When the etch step (*Ge)SiCl3 + Cl2(g) → *GeCl + SiCl4(g) (Cl2 breaking the last Si-Ge back bond; once the site has reacted with 2 Cl2; Ge in place of three of the site's Si neighbours) on Si(100)-(2×1), with one Cl on each dimer atom (1.18 nm² cell) is calculated with r2SCAN+rVV10 (remark: includes the strain of a crowded layer), the zero-point contribution to the reaction energy with reactants and products both at infinite separation is 0.03 eV. When ZrCl4 adsorbed on a-HfO2 with a surface OH coverage of 6.7 per nm² (1.19 nm² cell) is calculated with r2SCAN+rVV10 (remark: includes a surface proton's move; one patch of a glass that a learned potential made), the change in the cell's dipole moment on adsorption (positive if its positive end points outward) is -0.79 e Å, the zero-point energy (ZPE) contribution to the adsorption energy is 0.09 eV and the adsorption entropy from harmonic vibrational frequencies at 250 °C and 1 bar is -210 J/(mol K). When the removal of one surface atom as RuOF4(g) on Ru(0001), with a quarter layer of O in hcp hollows (2×2), after adsorbing 11.9 F per nm² (1.01 nm² cell) is calculated with rev-vdW-DF2//r2SCAN+rVV10 (remark: not checked against measurements; a rebuilt layer, which a real surface needn't reach; an upper bound), the minimum removal energy over the sites sampled, any ligands coming from the surface is 2.42 eV. When an In atom (bonded to 5 O; 2.78 Å from the defect) at interstitial H (charge -1; as a hydroxyl; nearest metals In at 2.6 Å, In at 2.6 Å, Ga at 2.7 Å, Ga at 2.8 Å and In at 2.8 Å) in amorphous InGaZnO4 of low density (5.24 g/cm³) is calculated with r2SCAN (remark: such values missed their lab check, which had only other elements; a learned potential made the glass; metals trap two of the electrons, and in HSE06 such forms are almost never as stable as charge +1), the indium-115 quadrupolar coupling C_Q is -314 MHz and the asymmetry η_Q of the quadrupole coupling tensor is 0.76. When the germanium-nitrogen pair (Ge(Si)–N(O)) in quartz (silica) (P3_221) (charge +1, spin 1, about C1 symmetry) is calculated with DD-PBE0 on HSE06 geometries, the N↑ − N↓ summed over all Ge atoms is -0.01 electrons, the N↑ − N↓ summed over all N atoms is 1.86 electrons, the N↑ − N↓ summed over all O atoms is 0.15 electrons and the N↑ − N↓ summed over all Si atoms is -0.01 electrons. We ran rev-vdW-DF2 on an ordered monolayer of the thiol C12H23F3S (R-SH → RS* + ½ H2, R = 12,12,12-trifluorododecyl) on pristine Mo(110) (4.77 molecules per nm², 1 per cell) (remark: this kind of calculation missed its lab check; such changes were mostly too negative) and found that its work-function modification Δϕ due to the coating is -0.81 eV. When tungsten (Im-3m) (in uniaxial strain normal to (110), lateral lattice held) is calculated with r2SCAN, the separation of the neighboring tungsten atoms pulled apart most under tensile loading to 0% strain is 2.743 Å, the separation of the neighboring tungsten atoms pulled apart most under tensile loading to 1.2% strain is 2.765 Å, the separation of the neighboring tungsten atoms pulled apart most under tensile loading to 3% strain is 2.798 Å, the separation of the neighboring tungsten atoms pulled apart most under tensile loading to 6% strain is 2.853 Å, the separation of the neighboring tungsten atoms pulled apart most under tensile loading to 9% strain is 2.910 Å and the separation of the neighboring tungsten atoms pulled apart most under tensile loading to 12% strain is 2.966 Å. We ran PBEsol on ZB AlN containing 8.33% magnesium and 8.33% hafnium (cation basis) (stress-free, one quasi-random Al40Mg4Hf4N48 cell) (remark: not checked against measurements) and found that its ΔE relative to wurtzite is 49.9 meV per formula unit. When a free-standing 0.42 nm thick (110) film of RuAl (Pm-3m) (2 atomic layers, 300 K, current along [1-10]) is calculated with r2SCAN (remark: not checked against measurements), the width-normalized ballistic conductance is 5.88 G₀/nm, the ballistic conductance per unit area is 1.08 ×10¹⁵ S/m², the (G_bal/A)/(G_bal/A)_bulk is 0.793 and the CRTA conductivity divided by the bulk value at identical τ is 0.656. We ran PBEsol on an isolated Cu adatom at an Ni-alloyed close-packed step edge on Cu(100) (Ni in alternate edge sites) (remark: the same calculation in r2SCAN+rVV10 missed its lab check on barriers; the added element's arrangement is assumed) and found that its energy barrier for adatom hops across the upper terrace is 0.633 eV, its edge-diffusion activation barrier at the lower step edge (hop mechanism) is 0.396 eV, its hopping barrier for interlayer transport down the step, measured from the upper-edge site is 0.813 eV, its step-edge (Ehrlich–Schwoebel) barrier for interlayer hopping, descent saddle minus terrace saddle is 0.087 eV, its descent saddle-point energy for the exchange mechanism, relative to the upper-edge adsorption site is 0.673 eV and its ΔE_ES for the exchange mechanism, E_TS(descent) − E_TS(terrace) is -0.053 eV. We ran rev-vdW-DF2 on r2SCAN+rVV10 geometries on one Mg atom on free-standing graphene with a divacancy whose 4 rim atoms are replaced by O (remark: the same calculation in r2SCAN+rVV10 missed its lab check) and found that its E_bind at the most favourable binding site, free-atom reference, positive when bound is 0.36 eV and its ΔE at the most stable site, relative to an adatom on the defect-free sheet is -0.20 eV. We ran PBE0-D3(BJ)/SMD//B3LYP-D4 on the reaction of HF with GeF3(SiH3) in water to give GeF4 and SiH4 (undissociated molecules at 1 mol/L in pure water, no explicit solvent) (remark: checked against only a few measurements; the continuum hydrates HF too weakly) and found that its Gibbs free energy of reaction at 25 °C is 19.8 kJ mol⁻¹.